{"formula": "P substituting for Si on the film side of the interface between Si and amorphous Ti0.50Si0.50 (sample 8, site 13, coordinated by 6 Ti and 1 Si)", "xc": "a tunnelling model on HSE06 + spin-orbit coupling", "log10 of the specific contact resistivity in Ω·cm²": -9.01}